Simulation summary

Formula; Space group; Method; Computed electronic band gap [eV]
elpasolite Cs2KAlF6; #225; HSE06 hybrid DFT; 9.21
Hf6WZn5; #65; r2SCAN meta-GGA; 0.00
Na2PaSnTe4; #10; HSE06 hybrid DFT; 1.02
Pd12Au6Al; #148; r2SCAN meta-GGA; 0.00
C12H15N3S2; #9; HSE06 hybrid DFT; 3.83
YRuAl; Pnma; r2SCAN meta-GGA; 0.00
Pt2RhIn; #139; HSE06 hybrid DFT; 0.00
Na2ZnS2; #14; HSE06 hybrid DFT; 3.47